Computed values

When PtV8 (I4/mmm) is calculated with r2SCAN meta-GGA, the hyperbolic spectral bandwidth Δ(ħω) is 0.00 eV and the mean interband ε″ (800–2500 nm) is 54. When PdSc3Se (Cmcm) is calculated with r2SCAN meta-GGA, the hyperbolic spectral bandwidth Δ(ħω) is 0.00 eV and the mean interband ε″ (800–2500 nm) is 29. When MgPt7Si2 (I4/mmm) is calculated with r2SCAN meta-GGA, the hyperbolic spectral bandwidth Δ(ħω) is 0.00 eV and the mean interband ε″ (800–2500 nm) is 47. We ran r2SCAN meta-GGA on AlZn2Ca8 (Immm) and found that its hyperbolic spectral bandwidth Δ(ħω) is 0.00 eV and its mean interband ε″ (800–2500 nm) is 36.